{"formula": "RbAg₃Mg₄Sb₄", "sg": "I4mm", "xc": "r²SCAN", "density [g/cm³]": 4.452, "mean distance to the nearest neighbour [Å]": 2.984, "lattice constant a [Å]": 6.236, "lattice constant c [Å]": 19.05, "mean distance from Rb to its 9 nearest neighbours [Å]": 4.042, "mean distance from Ag to its 9 nearest neighbours [Å]": 3.118}
{"formula": "Si₃C", "sg": "Pmn2₁", "xc": "AM05", "density of states within about 0.2 eV of the Fermi level [states/eV per atom]": 0.151}
{"formula": "Ag₂YInI₆", "sg": "R3", "xc": "PBEsol", "mean electronic relative permittivity": 6.488, "long-wavelength refractive index (mean over directions)": 2.547}
{"formula": "Na₂Ga₂OSe₃", "sg": "C2", "case": "+1% strain applied along the [010] axis", "xc": "r²SCAN", "static dielectric constant": 10.4}
{"formula": "ordered Cd₂Ta₀.₅Nb₀.₅N₃", "sg": "C2", "xc": "r²SCAN", "electron effective mass [electron masses]": 0.47}
{"formula": "ordered ScTe₀.₅Se₁.₅", "sg": "P1", "case": "ε_biax = -4.5% in the (010) plane", "xc": "PBEsol", "volume [Å³ per atom]": 23.5}
{"formula": "V₃In", "sg": "Pm-3n", "case": "P = 6 GPa", "xc": "r²SCAN", "density of states within about 0.2 eV of the Fermi level [states/eV per atom]": 1.751}
{"formula": "ordered Al₀.₂₅In₀.₇₅OF", "sg": "P3m1", "xc": "PBEsol", "density [g/cm³]": 4.944, "mean distance to the nearest neighbour [Å]": 1.938, "lattice constant a [Å]": 6.878, "lattice constant c [Å]": 4.193, "mean distance from In to its 5 nearest neighbours [Å]": 2.078}